DFT results

1. MgCdSi2Sb3P in P1: GGA-PBEsol volume 27.2 Å³/atom
2. V5Pt in No. 2: GAM computed band gap 0.00 eV
3. Sc3GaAl3Ge2 in P-62m: HSE density of states within about 0.2 eV of the Fermi level 0.339 states/eV per atom
4. RbNaLi2Te2 in No. 99: r²SCAN electron effective mass 0.28 m_e
5. TiV4W in F-43m, -2% biaxial strain in the (001) plane: HSE computed band gap 0.00 eV
6. PdAu2In in No. 216: GGA-PBEsol formation energy -0.26 eV/atom
7. LiInO2 (lithium indate) in No. 122: DD-RSH-CAM computed smallest direct gap 4.561 eV
8. RbYTe2 in No. 166: PET-OMat-S (machine-learned potential) shear modulus (Hill average) 16.39 GPa, Young's modulus (Hill average) 40.84 GPa, elastic constant C11 51.05 GPa, elastic constant C12 13.92 GPa, elastic constant C13 16.45 GPa, elastic constant C33 45.70 GPa
9. fergusonite LaNbO4 in C2/c, -2% biaxial strain in the (010) plane: r²SCAN energy relative to the unstrained cell 9.266 meV/atom, mean in-plane stress, positive in tension -5.416 GPa
10. CdZn3Se3Te in No. 8, +3% uniaxial strain parallel to [001]: r²SCAN energy relative to the unstrained cell 4.247 meV/atom, uniaxial stress, positive in tension 1.783 GPa
11. Pb5S4Se in No. 12: r²SCAN volume 27.2 Å³/atom
12. AgCuBr6 in No. 148: PBEsol+DMFT largest lasting moment of a d shell in the paramagnet 0.007 μB, largest instantaneous moment of a d shell 0.267 μB, mass enhancement of the quasiparticles 1.000
13. YSbO3 in No. 160: LMBJ electron effective mass 0.82 m_e
14. Na2TeF6 in No. 162: SevenNet-l3i5+D3(BJ) (machine-learned potential) shear modulus (Hill average) 18.03 GPa, Young's modulus (Hill average) 47.40 GPa, elastic constant C11 61.36 GPa, elastic constant C12 30.44 GPa, elastic constant C13 36.04 GPa, elastic constant C33 55.85 GPa
15. Cs2Cd2SSe2 in No. 12, ε_biax = -1% in the (100) plane: SevenNet-0+D3(BJ) (machine-learned potential) (remark: without LO-TO splitting) highest zone-center phonon 288 cm-1
16. InSn in No. 123, at 3 GPa: MACE-MPA-0 (machine-learned potential) (remark: doubtful: it relaxed to a cell whose proportions differ from the given one's by over 8%; without LO-TO splitting) highest zone-center phonon 120 cm-1